{"compound": "tetragonal Y2FePt9", "space_group": "P4/mmm", "method": "r²SCAN", "Fe atomic magnetic moment μ(Fe) [Bohr magnetons]": 3.64}
{"compound": "orthorhombic RbAgUSe3", "space_group": "Cmcm", "method": "r2SCAN+rVV10", "U atomic magnetic moment μ(U) [Bohr magnetons]": 2.00}
{"compound": "hexagonal MnRuGe", "space_group": "P-62m", "method": "r²SCAN", "Mn atomic magnetic moment μ(Mn) [Bohr magnetons]": 3.84, "Ru atomic magnetic moment μ(Ru) [Bohr magnetons]": 0.41}
{"compound": "tetragonal UFe8Al4", "space_group": "I4/mmm", "method": "r²SCAN", "U atomic magnetic moment μ(U) [Bohr magnetons]": -2.47, "Al atomic magnetic moment μ(Al) [Bohr magnetons]": -0.12}
{"compound": "K2AgMnBr6", "space_group": "P21/c", "method": "r2SCAN+U+rVV10", "Ag atomic magnetic moment μ(Ag) [Bohr magnetons]": -0.18, "Mn atomic magnetic moment μ(Mn) [Bohr magnetons]": 4.30}
{"compound": "cubic MnNiZn2", "space_group": "Fm-3m", "method": "r²SCAN", "Mn atomic magnetic moment μ(Mn) [Bohr magnetons]": 3.69, "Ni atomic magnetic moment μ(Ni) [Bohr magnetons]": 0.25, "Zn atomic magnetic moment μ(Zn) [Bohr magnetons]": -0.04}
{"compound": "RhPt7Cu4", "space_group": "P-3m1", "method": "r²SCAN", "Rh atomic magnetic moment μ(Rh) [Bohr magnetons]": 0.61}
{"compound": "Y2CrNiSi2C", "space_group": "Cm", "method": "r²SCAN", "Cr atomic magnetic moment μ(Cr) [Bohr magnetons]": 1.22, "Ni atomic magnetic moment μ(Ni) [Bohr magnetons]": -0.08, "C atomic magnetic moment μ(C) [Bohr magnetons]": -0.11}
{"compound": "monoclinic Fe2VO4", "space_group": "C2/m", "method": "r2SCAN+U", "V atomic magnetic moment μ(V) [Bohr magnetons]": 1.46}
{"compound": "tetragonal Li6CuO4", "space_group": "P42/nmc", "method": "r²SCAN", "Cu atomic magnetic moment μ(Cu) [Bohr magnetons]": 0.64, "O atomic magnetic moment μ(O) [Bohr magnetons]": 0.08}
{"compound": "orthorhombic NbTe2", "space_group": "Fmm2", "method": "r2SCAN+rVV10", "Nb atomic magnetic moment μ(Nb) [Bohr magnetons]": 0.61}
{"compound": "orthorhombic Cs2NaCdAs2", "space_group": "Ibam", "method": "r2SCAN+rVV10", "As atomic magnetic moment μ(As) [Bohr magnetons]": 0.20}